H at the asymmetric 70° grain boundary (10 -6 -4 1)/(8 -6 -2 -9) in hcp Ru, lowest arrangement found, 7.94 solute atoms per nm²; RPBE (remark: not checked against measurements; the solute changed the boundary's structure; a lower structure may exist); average segregation energy per solute atom, referenced to the solute's most stable site in bulk Ru (negative = bound): -0.32 eV